PBEsol (partly with r²SCAN force constants) + T-matrix and Boltzmann transport gives substitutional Ga in germanium (Ge) (N$_{defect}$ = 1e20 cm^-3, charge state -1, free-carrier scattering omitted) (remark: the same calculation in r2SCAN missed its lab check on dopants that give free carriers; the host's gap nearly or wholly closes in this functional) a mean phonon-defect scattering rate (0.5 THz) of 0.0047 ns⁻¹, a mean phonon-defect scattering rate (1 THz) of 0.084 ns⁻¹, a mean phonon-defect scattering rate (1.5 THz) of 0.85 ns⁻¹, a mean phonon-defect scattering rate (2 THz) of 9.7 ns⁻¹, a mean phonon-defect scattering rate (3 THz) of 10 ns⁻¹ and a mean phonon-defect scattering rate (4 THz) of 0.42 ns⁻¹.

ωB97M-V//ωB97X-D3(BJ) predicts that gas-phase fragmentation of the AlH$_2$(SiH$_3$)⁻ anion to AlH(SiH$_3$)⁻ and atomic hydrogen (remark: not checked against measurements) has a dissociation energy at 0 K of 2.70 eV.

r2SCAN gives a V_O–2H complex near the a-SiO$_2$/a-InGaZnO$_4$ interface in model 2 (at a depth of 3.2 Å in amorphous InGaZnO$_4$ from interface 1) (remark: one site in one model; one charge is only metastable; the glass itself may hold the carrier; the passivant doesn't stay bonded at the defect; the defect moves or rebonds away from this site; an unsure charge correction; its depth differs with its charge; the same calculation in HSE06 missed its lab check) a transition level above valence band of amorphous InGaZnO4 (+4/+2) of 1.87 eV.

RPBE//r²SCAN+rVV10 predicts that the reaction O-Hf(NEtMe)3* → O-Hf(NEtMe)(NMeCHMe)* + HNEtMe (hydrogen transfer between ligands; following O-H* + Hf(NEtMe)4 → O-Hf(NEtMe)3* + HNEtMe; the grafted Hf is bonded to one O and one OH of the surface) on hydroxylated α-cristobalite SiO$_2$(101) with 4.9 single silanols per nm² (surface cell area 1.63 nm²) (remark: not checked against measurements) has a reaction energy (to the separated products, at the best site found) of 1.17 eV.

RPBE//PBE0-D3(BJ) predicts that the gas-phase reaction WF4 → WF3 + F has a reaction enthalpy at 298 K of 506.2 kJ/mol.

DD-RSH-CAM predicts that C on Ti's site in rutile TiO2 (P42/mnm) has a distance from the C atom to its nearest neighbour, O (charge +4) of 1.28 Å, a displacement of the C atom from the lattice site (charge +4) of 1.15 Å, a distance from the C atom to its nearest neighbour, O (charge 0) of 1.28 Å and a displacement of the C atom from the lattice site (charge 0) of 1.13 Å.

HISS predicts that a Ga dangling bond (backed by three As) with added H near the interface of HfO2 on GaAs(110) (in GaAs, 0.9 Å from interface 2 (lower (110) face of GaAs, against HfO$_2$)) (remark: one site in one model; a lower structure may be missing; not checked against measurements) has a passivation reaction energy (negative if exothermic) exchanging atoms with H2 molecules (Fermi level at mid-gap of GaAs) of -0.38 eV.

PBE0-D3(BJ)//ωB97X-D3(BJ) gives gaseous ZnI2 (name: zinc diiodide) (remark: not checked against measurements; probably a little low, as the bonds to iodine come out too short) a vertical electron affinity of 0.49 eV and an anion vertical detachment energy of 2.33 eV.

ωB97M(2)//PBE0-D3(BJ) gives the gas-phase reaction MoO2Cl → MoO2 + Cl a reaction enthalpy at 298 K of 450.2 kJ/mol.

r2SCAN gives an O atom (bonded to 1 In, 1 Ga and 1 Zn; 3.53 Å from the defect) at an O vacancy (charge +2; the missing O was bonded to 2 In and 1 Ga; nearest metals In at 2.3 Å, In at 2.3 Å, Ga at 2.4 Å, Zn at 2.6 Å and Zn at 3.4 Å) in amorphous oxide with a metal composition of In:Ga:Zn = 4:2:3 (remark: such values missed their lab check; a learned potential made the glass) a quadrupole coupling C_Q of ¹⁷O of 6.31 MHz and a field-gradient asymmetry η of 0.23.

HSE06 on r²SCAN geometries predicts that an O atom (bonded to 3 In; 2.35 Å from the defect) at an O vacancy holding two H (charge +2; as one H on metal and a hydroxyl; the missing O was bonded to 4 In; nearest metals In at 2.0 Å, In at 2.1 Å, In at 2.7 Å, In at 2.8 Å and In at 3.8 Å) in glassy In$_2$O$_3$ (remark: such values missed their lab check; a learned potential made the glass) has a quadrupole coupling C_Q of ¹⁷O of 3.62 MHz.

RPBE on rescaled rev-vdW-DF2 geometries gives the Ni_Co defect 0.7 Å beneath the Si-terminated (111) surface of CoSi$_2$ (remark: the same calculation in rev-vdW-DF2 missed its lab check on pure metals; the thin clean slab is slightly more stable with its upper planes slid) a substitution energy (Ni taken from ferromagnetic solid Ni, Co returned to ferromagnetic solid Co) of -0.12 eV and a segregation energy (from the like site 3.8 Å deep, negative if this site is favored) of -0.13 eV.

HSE06 predicts that Al$_2$O$_3$/GaN(0001) interface with a nearby nitrogen vacancy (GaN side of interface 1, the Ga-face (0001) of GaN facing Al$_2$O$_3$, 4.1 Å in, 4 Ga neighbours) (remark: one site in one model) has a net spin moment (charge state -1) of 0.00 μB and a shortest distance across the vacancy, Ga-Ga (charge state -1) of 2.65 Å.

r²SCAN + harmonic transition-state theory predicts that a regular O atom near the interface of amorphous Al2O3 on amorphous InGaZnO4 (0.2 Å into the amorphous InGaZnO4 from interface 1, total charge +1, reaction: O-H → H on another O, sought towards the channel's middle) (remark: one path at one site in one model; only H's modes are counted; no tunnelling; not checked against measurements) has a kinetic isotope effect on the reverse rate, hydrogen over deuterium (at 125 °C) of 3.7 and a kinetic isotope effect on the reverse rate, hydrogen over deuterium (at 400 °C) of 2.3.

PBE0-D3(BJ)//ωB97X-D3(BJ) gives the gas-phase dissociative ionization e⁻ + GaOBr → GaBr⁺ + O + 2 e⁻ (remark: not checked against measurements) a thermochemical threshold energy at 0 K of 12.50 eV.

optB88-vdW//rev-vdW-DF2 predicts that an adlayer of MoCp on Si-terminated hexagonal MoSi2(10-11) (1.78 nm² surface supercell) (remark: not checked against measurements; lies above a mixture of thinner and denser layers in rev-vdW-DF2) has a mean formation energy per adsorbate (2.8 per nm², against Mo(s), CH4(g) and H2(g)) of 4.44 eV.

HSE06 predicts that the Sn-vacancy pair (Sn$_{\mathrm{Hf}}$–V$_{\mathrm{O}}$) in baddeleyite-type hafnium(IV) oxide (charge +1, spin 1/2, on the O site with 3 Hf at a mean 2.08 Å, about C1 symmetry, nucleus: Sn with 6 O at 2.07 to 2.33 Å, part of the defect and with the most spin) (remark: this charge is never the stable one; the isotropic part lacks core polarization) has a principal ¹¹⁹Sn hyperfine value (smallest in size) of -11486 MHz, a principal ¹¹⁹Sn hyperfine value (middle in size) of -11495 MHz and a principal ¹¹⁹Sn hyperfine value (largest in size) of -12026 MHz.

r²SCAN+rVV10//rev-vdW-DF2 gives the reaction SiCl* → Cl* + Si* on Si-terminated ZrSi2(021) (axes c < a < b) (remark: not checked against measurements) a reaction energy (each species adsorbed separately) of -0.43 eV.

r2SCAN predicts that the Σ27 (552)[1-10] symmetric tilt grain boundary in fcc Rh (remark: not checked against measurements) has a work of separation to the crystal's plain, relaxed faces of 3.77 J/m² and a work of cleaving the perfect crystal on the boundary's planes of 5.12 J/m².

RPBE ΔSCF on r²SCAN+rVV10 geometries gives an N atom (bonded to N) of intact adsorbed N2 on clean (110)-oriented RuAl surface (adsorbate coverage of 1.00 per nm²) (remark: not checked against measurements) a core-level N 1s binding-energy shift (relative to N bonded to N in gaseous N2, after adding the adsorbate-free surface's work function) of -6.59 eV.

PBE0-D3(BJ)//ωB97X-D3(BJ) predicts that gaseous HfCl3(NHMe) (name: trichloro(methylamido)hafnium) (remark: not checked against measurements) has a vertical ionization energy of 9.48 eV, an adiabatic ionization energy of 8.91 eV, a vertical electron affinity of 0.20 eV, an adiabatic electron affinity of 0.60 eV and an anion vertical detachment energy of 2.03 eV.

rev-vdW-DF2 predicts that hydrogen transfer from adsorbed SiH$_3$OCH(CH$_2$N(CH$_3$)$_2$)(CH$_3$) to the Cu(111) surface leaving adsorbed SiH$_2$OCH(CH$_2$N(CH$_3$)$_2$)(CH$_3$) (remark: not checked against measurements) has a reaction energy (each species adsorbed separately) of -0.71 eV.

PBE0-D3(BJ)/SMD//B3LYP-D4 gives the cleavage of the Si–Si bond in the Si cluster model SiH$_2$(OH)-SiH$_2$SiH$_3$ by HF in water (3 extra explicit H2O, [etchant] = 1 M, associative pathway) (remark: this method missed its lab check) a Gibbs energy of the reactant complex relative to the separated reactants (25 °C) of 17.7 kJ/mol, a Gibbs energy of the first transition state relative to the separated reactants (Si-F forms and H transfer, 25 °C) of 57.6 kJ/mol, a Gibbs energy of the first intermediate relative to the separated reactants (adduct, 25 °C) of 48.2 kJ/mol, a Gibbs energy of the second transition state relative to the separated reactants (Si-Si breaks, 25 °C) of 77.9 kJ/mol, a Gibbs energy of the second intermediate relative to the separated reactants (with the bond broken and a new group on the center, 25 °C) of 63.0 kJ/mol and a Gibbs energy of the product complex relative to the separated reactants (25 °C) of -74.8 kJ/mol.

r²SCAN+rVV10//rev-vdW-DF2 predicts that the surface reaction HCOOH_ads → HCO_ads + OH_ads on Mo(110) with a Cl precoverage of 5.3 × 10¹⁴ atoms/cm² (1.12 nm² surface supercell) (remark: the same calculation in rev-vdW-DF2 missed its lab check on clean surfaces' barriers; the layer rearranges into a higher form than its reference, and a lower one may exist; any barrier to entering the layer is left out) has an energy of the transition state relative to the gas-phase reactant of -0.92 eV.